First-principles data

## BaSr2AlO4F (I4/mcm, #140)
r²SCAN results
ΔHf: -3.36 eV per atom

## kesterite Cu2ZnGeS4 (I-4, #82)
r2SCAN+rVV10 results
ΔHf: -0.57 eV per atom

## Sr2La2O5 (Cmce, #64)
HSE06 results
ΔHf: -3.10 eV per atom

## NiAlTeO6 (Pc, #7)
r2SCANh results
ΔHf: -1.73 eV per atom

## Bi2GeO5 (Pnma, #62)
r2SCAN+rVV10 results
ΔHf: -1.50 eV per atom

## Sr3PuO6 (R-3, #148)
r²SCAN results
ΔHf: -3.07 eV per atom
observed: Sr3PuO6 (phase not stated): formation enthalpy = -3042.1 kJ/mol (single crystal, 298.15 K)

## MgMn3Cr8O16 (P-4m2, #115)
r2SCAN+U results
ΔHf: -2.41 eV per atom

## Ca5B3N6 (Im-3m)
r²SCAN results
ΔHf: -1.27 eV per atom

## MgCdZn2O4 (Pmn21, #31)
r²SCAN results
ΔHf: -1.82 eV per atom

## DyAlO3 (Pnma, #62)
r²SCAN results
ΔHf: -3.67 eV per atom
observed: formation enthalpy = -1794.6 kJ/mol (perovskite, 298 K)

## ScCoGa5 (P4/mmm, #123)
r²SCAN results
ΔHf: -0.44 eV per atom

## rocksalt CaTe
PBE0 results
ΔHf: -1.87 eV per atom
observed: formation enthalpy = -272.1 kJ/mol